Calculated properties

Formula, System, Method, Remark, Magnesium-25 quadrupole coupling constant eQV_zz/h [MHz], Spin-up minus spin-down electron count in the atom's Voronoi cell [electrons], s contribution to the site's PAW-sphere spin magnetisation [electrons], p-projected spin magnetization within the atom's PAW sphere [electrons], Nd↑ − Nd↓ in the atom's PAW sphere [electrons]
MgO, "complex formed by a substitutional lithium impurity at the magnesium site and a substitutional gallium impurity at the magnesium site, charge -1, spin 1/2, about C2v symmetry, nucleus: Mg with 6 O at 2.07 to 2.14 Å, 4.09 Å from the atom with the most spin, mean of 2 alike", HSE06, this charge is never the stable one, -0.93, 0.009, 0.003, 0.001, 0.001